Ge2SnF8 (No. 12), nanosheet, N = 2 layers | r2SCAN+rVV10+SOC | ionization potential: 7.38 eV
AgSnSb (110) (No. 216), slab thickness = 11.9 Å | TASK | ionization potential: 4.13 eV
Ba2Ag4InSn3 (No. 115) | HSE06 | near-Fermi-level density of states (DOS, window half-width ≈ 0.4 eV): 0.436 states/eV per atom
Co5Si3 (No. 65) | LDA | near-Fermi-level density of states (DOS, window half-width ≈ 0.4 eV): 0.662 states/eV per atom | largest local magnetic moment (spin contribution): 0.000 μB
CsAsH (No. 12), S_As center, site fraction 1/12 | PBEsol | calculated largest E_g near the Fermi energy: 0.784 eV | calculated HOMO-LUMO energy gap ΔE_HL: 0.000 eV
HfTiMoCo (110) (No. 216), slab thickness = 6.6 Å | MS-B86bl | near-Fermi-level density of states (DOS, window half-width ≈ 0.2 eV): 1.198 states/eV per atom
chalcopyrite AgInS2 (I-42d), Ti substituting for Ag, 1 in 8 | r2SCAN+rVV10 (remark: doubtful: the moment doesn't fit the electron count, so bands are partly filled on this k-mesh) | total magnetization of the cell: 1.888 μB | largest local magnetic moment (spin contribution): 1.411 μB
double perovskite Ba2MgUO6, H_O center, site fraction 1/18 | HSE06 | calculated largest E_g near the Fermi energy: 1.513 eV | calculated HOMO-LUMO energy gap ΔE_HL: 1.236 eV | total magnetization of the cell: 1 μB | largest local magnetic moment (spin contribution): 1.075 μB